r2SCAN+D4 predicts that ZnSb2 [P-3m1] has a density ρ of 5.68 g cm⁻³, an energy relative to competing phases of 68 meV/atom and a DOS at EF of 0.25 per eV per atom.

r2SCAN+rVV10 gives a (111) slab of ordered Zn3Sb0.5As1.5 [Ia-3] a VBM depth below vacuum of 4.8 eV.